Calculated properties

Task: estimate the MACE-MPA-0 (machine-learned potential) result for trigonal sodium calcium lanthanum bromide (NaCaLaBr$_{6}$) in P3, #143.
Answer: elastic constant C44 17.76 GPa, Poisson's ratio (Hill average) 0.330, longitudinal speed of sound in a polycrystal 3.281 km/s, transverse speed of sound in a polycrystal 1.654 km/s and elastic Debye temperature 180.1 K

Task: estimate the mBEEF result for MoPt2Cu in Pmmm.
Answer: density of states within about 0.2 eV of the Fermi level 0.657 states/eV per atom and mean Fermi velocity 4.926 10⁵ m/s